Computed values

We ran transition-state theory on rev-vdW-DF2//r2SCAN+rVV10 on H2 adsorbed on a full inhibitor layer of aniline (bound by aniline + OH* → C6H6N* + H2O; 3.6 per nm²) on OH-terminated wz-CoO(0001), 5.7 bridge-bonded OH per nm², a model for cobalt's native oxide (1.40 nm² supercell, gas pressure 10 Pa) (remark: r2SCAN+rVV10 missed its lab check on layers' densities and losses; includes a rearrangement of the surface; the reference surface relaxed to a lower form; this method nearly closes the oxide's gap) and found that its log10 θ_mol,eq (fractional, non-reactive) at 250 °C is -7.1.
We ran r2SCAN meta-GGA on fcc Cu(110) coated with a thin Ru film made by melt-and-quench (overlayer of 30 atoms/nm², configurational average (n = 2), 108 Å² surface supercell) (remark: not checked against measurements; a learned potential made the layer; so thin a layer can crystallize, which makes the result depend on the cell) and found that its share of surface-reflected electrons that conserve k∥ is 0.33 and its interband share of electron reflection is 0.00.
When an H atom (neighbours Zn at 1.63 Å (which has 3 O), Zn at 1.70 Å (3 O); nearest O at 2.42 and 2.44 Å) at interstitial H (charge 0; as H on metal; nearest metals Zn at 1.6 Å, Zn at 1.7 Å, Zn at 2.8 Å, In at 2.9 Å and Zn at 3.4 Å) in amorphous InZnO_x (In/Zn = 1/3) is calculated with HSE06 on r2SCAN geometries (remark: a learned potential made the glass; the structure isn't a minimum in HSE06; this form is never the stable one in HSE06), the isotropic hyperfine constant A_iso of ¹H is 427 MHz, the ¹H HFCC (smallest-magnitude principal component) is 426 MHz, the A_mid(¹H) (hyperfine principal value of intermediate magnitude) is 427 MHz and the principal ¹H hyperfine coupling constant of greatest magnitude is 429 MHz.
We ran r2SCAN meta-GGA on P63/mmc Al3Ir(11-20) with a flat, clean surface (primitive in-plane cell) and found that its relative change of the spacing between the first and second atomic layers on relaxation is 0.7 %.
We ran HSE06 on r2SCAN geometries on InP (F-43m) with Se replacing 3.12% of the P atoms (6.1×10²⁰ cm⁻³) (periodic dopant array, charge state q = 0, cell fixed to the undoped r2SCAN+rVV10 lattice, no SOC) (remark: not checked against measurements) and found that its doped-to-undoped band velocity ratio at the Fermi surface, corrected for supercell band folding is 0.99, its band-unfolding weight on the Fermi surface is 98 %, its proportion of the band's wavefunction weight on Se sites at E = E_F is 2.5 % and its replaced-atom character of the undoped band at the Fermi surface is 1.3 %.
When a vacancy–H defect pair (V(O)–Hᵢ) in β-gallium(III) oxide (C2/m) (O site with Ga coordination number 3 and average bond distance 1.91 Å, supercell moment 1 μB for charge +2, 0 μB for charge +1, metastable atomic arrangement for charge +2) is calculated with HISS (remark: one charge is never the lowest (negative U); the pair isn't bound at some charges; such barriers missed their lab check, and real ones can be far lower), the classical barrier to electron trapping by the defect in charge state +2, from configuration-coordinate curves is 1.53 eV.
We ran r2SCAN on r2SCAN+rVV10 geometries on one Kr atom in amorphous SiBCN containing 8 atomic percent hydrogen (modeled as Si₂₈B₂₄N₅₄C₈H₁₀) (bottleneck site of one cell, centred 1.6 Å from the nearest atom of the original gas-free glass, encircled by 4 Si, 3 B and 7 N ring atoms, nearest contact krypton to boron at 2.17 Å) (remark: not checked against measurements; the glass is a bond-switching model) and found that its permeation barrier (highest point on the lowest-barrier path through the glass, relative to the free gas) is 6.11 eV and its diffusion activation energy E_D (maximum along the most favourable pathway through the glass, measured from the most stable site) is 5.79 eV.
We ran transition-state theory on r2SCAN+rVV10 (no better than guessing on published processes) on the initial uptake of tetraisopropoxohafnium after the inhibitor aniline (100 Pa; a full layer wherever it stays) on clean tungsten (110) versus OH-terminated amorphous SiO₂ (4.1 OH/nm²) (precursor pressure at the surface 10 Pa) (remark: this method missed its lab check on sticking probabilities; first steps on ideal surfaces, not a film's selectivity; one patch of a glass that a learned potential made; the slab has a lower form; this approach missed its lab check on selectivity; uptake on W(110) may be too high) and found that its log10 of the uptake selectivity for W(110) over SiO₂ (ratio of rates) at 150 °C is 0.0, its log10 of the uptake selectivity for W(110) over SiO₂ (ratio of rates) at 250 °C is 0.0 and its log10 of the uptake selectivity for W(110) over SiO₂ (ratio of rates) at 350 °C is 0.0.